First-principles data

Compound	Symmetry	Theory	Remark	Result
ErAgUS4	Imma	HSE06	4f levels left out	computed smallest valence-to-conduction band separation at the same k-point 1.97 eV
CaCdP2O7	P-1	HSE06	-	computed smallest valence-to-conduction band separation at the same k-point 5.90 eV; computed band gap with SOC 5.74 eV